First-principles data

Cu3As0.125Sb0.875Se4 (I-42m), chemically disordered alloy by DFT-r2SCAN → mixing energy 0.6 meV/atom, interaction parameter 0.047 eV per shared site, density 5.75 g/cm³, volume above Vegard's law 0.0 %
Mg0.5Zn0.5SiP2 (I-42d), random alloy by DFT-r2SCAN → mixing energy 12.5 meV/atom, interaction parameter 0.201 eV per shared site, density 2.81 g/cm³, volume above Vegard's law 0.0 %